First-principles data

Formula & Method & d(B-H) [Å] & d(B-N) [Å] & d(N-H) [Å] \\
\hline
gaseous borazine & ωB97X-D3(BJ) & 1.198 & 1.430 & 1.007 \\